When Ag3 Sn2 Zn3 [Pm] ((010) in-plane biaxial strain of +0.5%) is calculated with r²SCAN, the density of states within about 0.2 eV of the Fermi level is 0.281 states/eV per atom.

We ran GGA-PBEsol on CuSn4 [Ccce] (-1.5% biaxial strain in the (010) plane) and found that its density of states within about 0.2 eV of the Fermi level is 0.449 states/eV per atom.

We ran LAK on C3 Ru2 [P63/mmc] and found that its density of states within about 0.2 eV of the Fermi level is 0.554 states/eV per atom.

When Hf2 Mo1 N3 [P-3m1] ((0001)-plane biaxial strain: +2.4%, cell clamped out of plane) is calculated with LAK, the density of states within about 0.2 eV of the Fermi level is 0.473 states/eV per atom.

We ran GGA-PBEsol on Se2 Te2 Ti5 [C2/m] ((100)-plane biaxial strain: -3.6%, cell clamped out of plane) and found that its density of states within about 0.2 eV of the Fermi level is 0.654 states/eV per atom, its energy relative to the unstrained cell is 31.05 meV/atom and its mean in-plane stress, positive in tension is -8.191 GPa.

We ran TPSS on Bi1 Li2 [Fd-3m] (in the Au2Bi lattice) and found that its density of states within about 0.2 eV of the Fermi level is 0.538 states/eV per atom.

When Hf1 Mo3 N4 [P2/m] (sheared by +6.75% between the [001] and [010] axes) is calculated with r²SCAN, the density of states within about 0.2 eV of the Fermi level is 0.409 states/eV per atom, the energy relative to the unstrained cell is 35.69 meV/atom and the shear stress is 16.19 GPa.

When Co1 Pd1 [P-3m1] is calculated with GGA-PBE, the density of states within about 0.2 eV of the Fermi level is 0.865 states/eV per atom, the mean Fermi velocity is 3.709 10⁵ m/s, the spin polarisation near the Fermi level is -59.35 %, the largest spin moment on one atom is 1.857 μB, the Drude plasma energy (mean over directions) is 6.016 eV and the Drude plasma energy (in the basal plane) is 6.439 eV. Experimentally, Co1 Pd1 (phase not stated) has an ordered moment of 1.97 μB (for Co, neutron diffraction).

When a free-standing 2D crystal of Hf1 Sr1 Te6 (strained +4% along both in-plane axes) is calculated with GGA-PBEsol, the density of states within about 0.2 eV of the Fermi level is 0.490 states/eV per atom, the energy relative to the unstrained cell is 38.67 meV/atom and the mean in-plane stress, positive in tension is 5.934 N/m.

When Hg1 Pb2 Se1 Te2 [I4mm] is calculated with r²SCAN, the density of states within about 0.2 eV of the Fermi level is 0.400 states/eV per atom.

When C1 N2 Nb2 Ta1 [P3m1] is calculated with GGA-PBEsol, the density of states within about 0.2 eV of the Fermi level is 0.397 states/eV per atom.

When Ag3 Al5 [P4/mmm] is calculated with GGA-PBEsol, the density of states within about 0.2 eV of the Fermi level is 0.342 states/eV per atom.

When Ta2Nb2CN3 [Cm] (+3% uniaxial strain along [100], other dimensions held) is calculated with GGA-PBEsol, the density of states within about 0.2 eV of the Fermi level is 0.331 states/eV per atom.

When Au1 Ni3 [R-3m] (sheared by +1.5% between the [1-100] and [11-20] axes) is calculated with GGA-PBEsol, the density of states within about 0.2 eV of the Fermi level is 1.503 states/eV per atom, the mean Fermi velocity is 2.309 10⁵ m/s, the spin polarisation near the Fermi level is -75.39 %, the largest spin moment on one atom is 0.665 μB, the energy relative to the unstrained cell is 0.646 meV/atom and the shear stress is 1.118 GPa.

We ran revTPSS on Br1 Ni2 P1 [P3m1] (in the Ni2PCl lattice) and found that its density of states within about 0.2 eV of the Fermi level is 0.777 states/eV per atom, its mean Fermi velocity is 2.193 10⁵ m/s, its spin polarisation near the Fermi level is -41.23 % and its largest spin moment on one atom is 0.581 μB.

We ran GGA-PBEsol on Mn1 N2 Na4 S1 [P4/mmm] (external pressure of 3 GPa) and found that its density of states within about 0.2 eV of the Fermi level is 0.218 states/eV per atom.

We ran r²SCAN on AgCuPdSn [R3m] (at 12 GPa) and found that its density of states within about 0.2 eV of the Fermi level is 0.293 states/eV per atom.

We ran GGA-PBEsol on B2 ScAl [Pm-3m] (-1.5% biaxial strain in the (001) plane, other dimensions held) and found that its density of states within about 0.2 eV of the Fermi level is 0.389 states/eV per atom, its mean Fermi velocity is 4.483 10⁵ m/s, its energy relative to the unstrained cell is 4.678 meV/atom and its mean in-plane stress, positive in tension is -2.788 GPa.

When As1 Bi1 Fe2 K1 [I4mm] is calculated with GGA-PBEsol, the density of states within about 0.2 eV of the Fermi level is 0.529 states/eV per atom, the spin polarisation near the Fermi level is 18.32 % and the largest spin moment on one atom is 1.864 μB.

We ran GGA-PBE on Al2 Y1 [Fd-3m] and found that its density of states within about 0.2 eV of the Fermi level is 0.587 states/eV per atom.

When La1 O3 V1 [R-3c] (in the LaNiO3 lattice) is calculated with AM05, the density of states within about 0.2 eV of the Fermi level is 0.490 states/eV per atom and the largest spin moment on one atom is 0.001 μB. When unstrained La1 O3 V1 (phase not stated) is measured, the ordered moment is 1.3 μB (for V, C-type antiferromagnetic phase, approximate).

We ran r²SCAN on Co1 Pd1 Si2 [P21] ((100) in-plane biaxial strain of +3%) and found that its density of states within about 0.2 eV of the Fermi level is 0.404 states/eV per atom, its energy relative to the unstrained cell is 14.37 meV/atom and its mean in-plane stress, positive in tension is 6.006 GPa.

When C4 Ti5 V1 [P-3m1] is calculated with LAK, the density of states within about 0.2 eV of the Fermi level is 0.395 states/eV per atom.

When C2 Ge1 Sn2 [Imm2] (external pressure of 1 GPa) is calculated with DFT-LDA (remark: doubtful: the average over energy may be far from the value at the Fermi level itself, and can even change the other way), the density of states within about 0.2 eV of the Fermi level is 0.296 states/eV per atom.